When ScS2 (space group P21/c) is calculated with DFT (PBEsol), the mean distance between the scandium site and the 9 closest atoms is 2.718 Å.
When ScC2 (space group C2/m) is calculated with DFT (PBEsol), the mean distance between the scandium site and the 9 closest atoms is 2.452 Å.